{"compound": "amorphous SiO2 with 4.1 OH per nm²", "system": "HfCl4 adsorbed on a full inhibitor layer of butyl(dimethylamino)dimethylsilane (bound by SiMe2(nBu)(NMe2) + H* → SiC6H15* + C2H7N; 2.1 per nm²), less one molecule per cell,, 1.45 nm² cell, gas at 10 Pa", "method": "transition-state theory on ωB97M-V//r2SCAN+rVV10", "remark": "not checked against measurements; one patch of a glass that a learned potential made; the slab has a lower form; with estimated vibrations", "log10 of the equilibrium fractional coverage by the intact molecule, ignoring reactions (250 °C)": -3.8}
{"compound": "Sc + Sr system (two neutral atoms in free space)", "system": "lowest state found, referenced to the free atoms", "method": "scalar-relativistic LDA", "remark": "not checked against measurements", "interaction energy (1.2 Å apart) [eV]": 59.12, "interaction energy (1.3 Å apart) [eV]": 39.91, "interaction energy (1.4 Å apart) [eV]": 26.95, "interaction energy (1.5 Å apart) [eV]": 18.14, "interaction energy (1.6 Å apart) [eV]": 12.13, "interaction energy (1.8 Å apart) [eV]": 5.320}
{"compound": "amorphous La2Si2O7 network", "system": "reaction La-O + HF → La-F + H-O of one molecule with one La-O bond, one reaction site selected for a low transition state, bond length 2.38 Å, 6 O on the attacked La, 1 Si and 2 La on the leaving O, angles to that bond at O of 105° and 138°", "method": "PBE0-D3(BJ) on r2SCAN+rVV10 geometries", "remark": "a learned potential made the glass", "calculated gap of the cell at Γ (before the molecule comes) [eV]": 6.59}
{"compound": "amorphous InGaZnO4 with a low mass density of 4.75 g cm⁻³", "system": "In atom (bonded to 5 O at 2.02 to 2.40 Å), defect-free, melt-quenched sample 7", "method": "DFT-r2SCAN", "remark": "such values missed their lab check, which had only other elements; a learned potential made the glass", "quadrupole coupling C_Q of ¹¹⁵In [MHz]": 217, "field-gradient asymmetry η": 0.53}
{"compound": "aqueous cleavage of the Si-O bond of Si(CH3)2(CH2OC(O)(C(CH3)(=CH2)))-OCH2CH3 by OH⁻", "system": "3 extra explicit H2O, [etchant] = 1 M, associative pathway", "method": "LC-ωPBE-D3(BJ)/SMD//B3LYP-D4", "remark": "this method missed its lab check; the change with temperature is unreliable", "log10 of the Eyring rate per bond in s⁻¹ (80 °C, 1 mol/L of etchant)": 1.3}
{"compound": "amorphous In-Ga oxide (In:Ga = 3:1)", "system": "In atom (bonded to 7 O; to 6 O without the defect; 3.54 Å from the defect) at interstitial H (charge -1; as a hydroxyl; nearest metals In at 2.6 Å, In at 2.6 Å, In at 2.6 Å, In at 2.8 Å and In at 3.1 Å)", "method": "DFT-r2SCAN", "remark": "not checked against measurements; a learned potential made the glass; it may ionize in a larger cell; metals trap two of the electrons, and in HSE06 such forms are almost never as stable as charge +1; includes a lasting rearrangement of the glass; without the cell's charged background, about 0.2 eV higher per unit of positive charge; with the core hole its sign may differ", "initial-state In 1s binding-energy shift (relative to its element's mean in the defect-free film) [eV]": 0.08, "initial-state In 1s binding-energy shift (relative to the same atom without the defect) [eV]": -0.22}
{"compound": "amorphous Si3N4 surface with 4.3 NH2 nm⁻² and 4.3 NH nm⁻²", "system": "methoxo(methyl)bis(methylcyclopentadienyl)hafnium adsorbed on a full inhibitor layer of acetic acid (bound by AcOH + NH2* → C2H3O2* + NH3; 4.3 per nm²), supercell area of 1.16 nm²", "method": "r2SCAN+rVV10", "remark": "one patch of a glass that a learned potential made; the slab has a lower form", "shortest distance from the molecule's H to an inhibitor's O [Å]": 2.47, "height of the precursor's Hf above the undisturbed layer's top heavy atom [Å]": 2.3, "net Bader charge of the adsorbed molecule [e]": 0.02}
{"compound": "elementary step CH3NH2* + * → CH3NH* + H* on Cu(111)", "method": "harmonic transition-state theory on rev-vdW-DF2", "remark": "this method missed its lab check on barriers", "log10 of the forward rate constant in s⁻¹ (200 °C)": -1.8, "log10 of the forward rate constant in s⁻¹ (300 °C)": 0.8, "log10 of the forward rate constant in s⁻¹ (400 °C)": 2.6, "log10 of the backward rate constant in s⁻¹ (300 °C, per site at unit coverages)": 5.4, "log10 of the reaction probability per collision from the gas (300 °C)": -8.9}
{"compound": "the gas-phase dissociative ionization e⁻ + Te(NMe2)(OH) → Te(NMe2) + OH⁺ + 2 e⁻", "method": "PBE0-D3(BJ)//ωB97X-D3(BJ)", "remark": "not checked against measurements", "thermochemical threshold energy at 0 K [eV]": 15.56}
{"compound": "zinc-blende Si0.5Ge0.5", "space_group": "F-43m", "system": "v_Si-P_Si complex, an ordered alloy, charge 0, spin 1/2, about C1 symmetry, nucleus: Ge with 3 Si at 2.42 to 2.50 Å, 3.64 Å from the atom with the most spin", "method": "DFT-HSE06", "remark": "the ground state is unsure; the isotropic part lacks core polarization", "principal ⁷³Ge hyperfine value (smallest in size) [MHz]": -31.4, "principal ⁷³Ge hyperfine value (middle in size) [MHz]": -32.2, "principal ⁷³Ge hyperfine value (largest in size) [MHz]": -40.0}
{"compound": "Al2O3 (amorphous, 7.2 surface OH per nm²)", "system": "C atom (in C2H2; bonded to H and C, and to Al of the surface) of reacted C2H2 (turned into C2H3O (with OH from the slab, on Al)), adsorbed at an areal density of 0.90/nm²", "method": "PBEsol ΔSCF on r2SCAN+rVV10 geometries", "remark": "not checked against measurements; one small patch, and a learned potential made the glass; the surface is metastable, as it has a lower form; other products may be lower", "core-level C 1s binding-energy shift (relative to C bonded to H and C in gaseous C2H2) [eV]": -3.27}
{"compound": "AlH(CH3)2 adsorbed on Al-terminated RuAl(100) precovered with 16.7 O per nm²", "system": "1.07 nm² cell", "method": "rev-vdW-DF2", "remark": "this method missed its lab check on clean surfaces; the surface itself rearranges; an adsorbed state may be short-lived; it may split as it lands; the layer has a lower arrangement that the search missed", "adsorption energy (negative if bound) [eV]": -2.05, "change in adsorption energy from the clean surface (positive if weaker) [eV]": -0.06}
{"compound": "gaseous Hf(SiH3)(OMe)2", "system": "name: dimethoxo(silyl)hafnium", "method": "ωB97M-V//ωB97X-D3(BJ)", "remark": "not checked against measurements", "adiabatic electron affinity [eV]": 0.56}
{"compound": "rock-salt CTi", "space_group": "Fm-3m", "system": "Fe_Ti", "method": "DFT-r2SCAN", "remark": "not checked against measurements", "isotropic principal value of the elastic dipole (positive if it expands the crystal) [eV]": -5.4}
{"compound": "gas-phase ligand-exchange intermediate (reactants MoBr4 + AlCl3, products MoBr3Cl + AlBrCl2)", "system": "spin multiplicity 3, containing both old and new bonds", "method": "ωB97M-V//ωB97X-D3(BJ)", "remark": "not checked against measurements", "enthalpy at 298 K relative to the separated reactants [kJ/mol]": -75.1}
{"compound": "hydroxylated monoclinic ZrO2(-111), with 4.5 bridging OH per nm²", "system": "surface Zr atom (bonded to 6 O, and to O of the adsorbate; 1.5 Å below the adsorbate-free surface's top heavy atom) beside the adsorbed product of the step O-Zr(NEtMe)3* + H2O → O-Zr(NEtMe)2(OH)* + HNEtMe (earlier: Zr(NEtMe)4 binds at O-H and loses NEtMe as HNEtMe), coverage 0.75 per nm²", "method": "PBEsol ΔSCF on r2SCAN+rVV10 geometries", "remark": "its lab check passed, but had no case like this; the product may have lower forms; less sure for a transition metal in a compound", "core-level Zr 3d5/2 binding-energy shift (relative to the substrate's own line) [eV]": 0.00}
{"compound": "GaCl + H channel of gas-phase GaHCl dissociation", "method": "PBE0-D3(BJ)//ωB97X-D3(BJ)", "remark": "not checked against measurements", "bond dissociation energy at 0 K [eV]": 0.97}
{"compound": "(0001)-oriented wurtzite Al0.86Sc0.14N between shorted (111)-oriented copper electrodes", "system": "8 cation planes thick, ordered alloy with zigzag chains of the rarer cation, fcc Cu strained to fit the film, abrupt single-domain model, at the interface that the polarization points away from", "method": "r2SCAN+rVV10", "remark": "not checked against measurements", "distance from the film's outermost cations to the electrode's first plane [Å]": 2.51, "buckling of the electrode's first plane [Å]": 0.46, "Bader charge of the nearer half of the electrode [e/nm²]": 2.95, "mean Bader charge of the film's outermost N [e]": -2.06, "greatest height of the film's N beyond its outermost cations [Å]": 0.69}
{"compound": "gaseous RuCl4⁻", "system": "quartet, anion of: ruthenium tetrachloride", "method": "r2SCAN-D4//ωB97X-D3(BJ)", "electronic energy of the sextet relative to the quartet [eV]": 0.18, "electronic energy of the doublet relative to the quartet [eV]": 0.64}
{"compound": "AlN", "system": "Cl_N, neutral, Cl relaxed off-center, defect concentration 1 × 10²⁰ cm⁻³, directionally averaged", "method": "HSE06 (partly with r2SCAN force constants) + T-matrix and Boltzmann transport", "remark": "the same calculation in r2SCAN missed its lab check; the change in the bonds probably reaches beyond the atoms calculated", "lattice thermal conductivity at 200 K [W/(m K)]": 118, "lattice thermal conductivity at 400 K [W/(m K)]": 76.7, "lattice thermal conductivity at 600 K [W/(m K)]": 59.3}
{"compound": "gaseous RhMeCl⁺", "system": "triplet, cation of: chloro(methyl)rhodium", "method": "B2GP-PLYP-D3(BJ)//ωB97X-D3(BJ)", "remark": "the singlet is spin-contaminated, so the true gap is probably about twice this", "electronic energy of the singlet relative to the triplet [eV]": 0.22}
{"compound": "tBuNH2 adsorbed on bare NiSi(010), in the setting Pnma, whose b is the shortest axis", "system": "coverage 0.89 per nm², intact", "method": "rev-vdW-DF2", "remark": "the thin slab distorts; the surface is metastable, as it has a lower form", "shortest bond from adsorbate N to surface Si [Å]": 1.96}
{"compound": "I adlayer on the mixed Al/Ir-terminated IrAl(110) surface", "system": "A = 1.02 nm²", "method": "r2SCAN+rVV10//rev-vdW-DF2", "remark": "not checked against measurements", "mean formation energy per adsorbate (6.8 per nm², against I2(g)) [eV]": -1.64, "mean formation energy per adsorbate (7.8 per nm², against I2(g)) [eV]": -1.46, "mean formation energy per adsorbate (8.8 per nm², against I2(g)) [eV]": -1.13}
{"compound": "a-SiOCN containing 11 at.% H (Si40O40N18C10H14 cell)", "system": "one Kr atom, guest in the most stable position of one cell, its centre 2.8 Å from the nearest atom of the empty glass, nearest guest–host pair Kr–H at 2.80 Å", "method": "r2SCAN on r2SCAN+rVV10 geometries", "remark": "not checked against measurements; the glass is a bond-switching model", "solution energy (from the free gas, negative if bound) [eV]": -0.07}
{"compound": "Si(110), with one H on each top Si atom", "system": "reaction Si-H* + SiMe3(NMe2) → Si-SiMe3* + HNMe2 (ligand exchange on a hydrogen-ended surface), 1.25 nm² cell", "method": "r2SCAN+rVV10", "remark": "not checked against measurements", "activation barrier (from the adsorbed state) [eV]": 1.62, "transition-state energy (relative to the separated reactants) [eV]": 1.21, "reverse barrier (from the adsorbed products) [eV]": 1.17, "overall barrier (largest rise from any state to a later one, desorption included) [eV]": 1.62}
{"compound": "ordered Hf0.5Zr0.5O2", "space_group": "Pc", "system": "Si_Hf, polar orthorhombic phase, Hf and Zr in alternate (001) planes, charge -1, spin 1/2, about C1 symmetry, nucleus: O with 1 Si at 1.67 Å, 1 Hf at 2.17 Å and 1 Zr at 2.24 Å, 1.67 Å from the atom with the most spin", "method": "DD-PBE0 on HSE06 geometries", "remark": "the sign means little, as η is near 1", "quadrupole coupling eQVzz/h of ¹⁷O [MHz]": -3.13}
{"compound": "intermediate in the aqueous cleavage of the Si-Si bond of SiH2(OH)-SiH2CH3 (a cluster model of carbon-doped silicon) by HF", "system": "3 further explicit waters, etchant at 1 mol/L, associative path; at this point: adduct", "method": "ωB97M-V/SMD//B3LYP-D4", "Si-Si Wiberg bond order (bond to the leaving group)": 0.94, "intrinsic atomic orbital charge on the central Si [e]": 0.88, "intrinsic atomic orbital charge on the leaving Si [e]": 0.54, "Si-F Wiberg bond order (new bond)": 0.33}
{"compound": "Be-doped tetragonal (P42/nmc) ZrO2 with Be on 3.12% of cation sites and compensating vacancies on 1.56% of O sites", "system": "Zr31BeO63 SQS supercell, one configuration, matched to the polar phase's (001) plane at +2% biaxial strain, own lowest-energy orientation", "method": "r2SCAN+rVV10", "remark": "the tetragonal cell is distorted, and is tetragonal only on average", "effective coordination number of Be": 3.9, "mean bond length of Be [Å]": 1.677, "effective coordination number of Zr": 6.0, "mean bond length of Zr [Å]": 2.133, "effective coordination number of O": 3.0, "mean bond length of O [Å]": 2.111}
{"compound": "P4mm BaTiO3(001) ferroelectric capacitor with RuO2-terminated SrRuO3(001) top and bottom electrodes in short circuit", "system": "17 cation planes thick, ending in BaO, cubic perovskite SrRuO3 strained to fit the film, abrupt single-domain model, with Pb in place of all the outermost cations at its top interface, polarized away from the top interface, planes counted from the interface that the polarization points away from", "method": "r2SCAN+rVV10", "remark": "not checked against measurements", "mean cation Bader charge in cation plane 13 [e]": 1.56, "mean cation Bader charge in cation plane 14 [e]": 2.30, "mean cation Bader charge in cation plane 15 [e]": 1.56, "mean cation Bader charge in cation plane 16 [e]": 2.28, "mean cation Bader charge in cation plane 17 [e]": 1.56}
{"compound": "cluster of 4 Ru atoms on a single layer of 1T-PtSe2", "system": "prior to any reaction with the substrate", "method": "rev-vdW-DF2", "remark": "the same calculation in r2SCAN+rVV10 missed its lab check; rests on an intact structure that is metastable against reacting with the surface", "energy of the heaped or upright form less the flat-lying form [eV]": -0.65}
{"compound": "hydroxylated m-HfO2(-111) surface (OH coverage: 2.3 nm⁻² terminal, 2.3 nm⁻² bridging)", "system": "band of the Hf-Cl stretch of Cl bonded to two Hf (one mode per cell) at the reacting site after the step O-H* + O-HfCl3* → (O)2HfCl2* + HCl (earlier: HfCl4 binds at O-H and loses Cl as HCl), simulation cell of 1.3 nm²", "method": "rev-vdW-DF2", "remark": "not checked against measurements; the product may have lower forms", "infrared intensity (per cell, field normal to the surface) [km/mol]": 9.1}
{"compound": "zinc-blende GaP", "space_group": "F-43m", "system": "Cu migration by the interstitial mechanism, path: the lowest for long-range travel, charge +1", "method": "DFT-r2SCAN", "remark": "not checked against measurements", "lowest principal value of the saddle's elastic dipole less the ground state's orientation average (positive if it expands the crystal) [eV]": -0.8, "middle principal value of the saddle's elastic dipole less the ground state's orientation average (positive if it expands the crystal) [eV]": -0.3, "highest principal value of the saddle's elastic dipole less the ground state's orientation average (positive if it expands the crystal) [eV]": 0.2}